Simulation summary

Calculations on an O atom (bonded to 3 In and 1 Ga; 3.23 Å from the defect) at an O vacancy (charge 0; the missing O was bonded to 2 Ga and 1 Zn; nearest metals Zn at 1.5 Å, Ga at 1.5 Å, Ga at 2.6 Å, In at 3.3 Å and In at 3.8 Å) in reduced-density amorphous InGaZnO4 (ρ = 5.24 g cm⁻³) with LAK on r2SCAN geometries (remark: such values missed their lab check; a learned potential made the glass; includes a lasting rearrangement of the glass) yield a quadrupole coupling C_Q of ¹⁷O of 1.82 MHz.